Simulation summary

2×2 In adatom structure of clean InN(0001), reaction Si2H6(g) → SiH3* + SiH3* (dissociative adsorption; SiH3 goes to the In adatom and SiH3 to the In rest atom) at an adatom and the nearest rest atom (bare In and bare In), 1.30 nm² slab cell by transition-state theory on HSE06-D3(BJ)//r2SCAN+rVV10 (remark: r2SCAN+rVV10 missed its lab check on barriers; a lower path may exist; its electronic state is in doubt; the surface has already gained unpaired spins) -> common logarithm of the rate constant in s⁻¹ for the adsorbed reactant to cross the barrier at 400 °C 4.8, common logarithm of the rate constant in s⁻¹ for the adsorbed reactant to cross the barrier at 550 °C 6.2, common logarithm of the rate constant in s⁻¹ for the adsorbed reactant to cross the barrier at 700 °C 7.2
slab of Al0.25Ga0.75N with Si3N4-covered polar faces, N atom (bonded to 4 Si at 1.75 to 1.93 Å; 2.1 Å from the defect's centre; 4.2 Å into the amorphous Si3N4 from the interface at the N face (000-1) of Al0.25Ga0.75N) at an N vacancy (charge +1; 4.0 Å into the amorphous Si3N4 from the interface at the N face (000-1) of Al0.25Ga0.75N) in a stack by r2SCAN ΔSCF on HSE06 geometries (remark: atoms' shifts narrowly missed their lab check; one small model of the interface) -> defect-induced shift in the N 1s binding energy of the same atom 1.88 eV